## (CH₃)₃CNH₂/Ru(0001) with 1.3 preadsorbed C6H5C2H5 per nm², 1.59 nm² cell, PhEt: ethylbenzene
optB88-vdW//rev-vdW-DF2 results
remark: the same calculation in rev-vdW-DF2 missed its lab check on clean surfaces
adsorption energy, with more negative values meaning stronger binding: -1.29 eV